Task: estimate the DFT-LDA result for the (110) NaCl-type ThS surface (10.0 Å thick film).
Answer: density of states within about 0.2 eV of the Fermi energy 0.959 states/eV per atom

Q: What does PBEsol+D3 give for HP3-SiS2 (remark: doubtful: it relaxed to a cell whose proportions differ from the given one's by over 8%)?
A: The G_VRH is 24.27 GPa, the VRH Young's modulus is 59.05 GPa, the C11 is 63.85 GPa, the C12 is 0.73 GPa, the C13 is 37.69 GPa and the C33 is 65.64 GPa.